Experimentally, unstrained ZrMo2O8 (monoclinic, C2/c) has a density of 4.771 g/cm³ (powder, X-ray density, X-ray diffraction).
Q: What does PBE+D3(BJ) give for ZrMo2O8 (P-3m1) (-1.5% biaxial strain in the (0001) plane)?
A: The lattice constant a is 5.835 Å, the lattice constant c is 6.079 Å, the density is 3.809 g/cm³, the mean distance to the nearest neighbour is 1.789 Å, the shortest distance from Zr to its first shell of neighbours is 2.075 Å and the longest distance from Zr to its first shell of neighbours is 2.075 Å.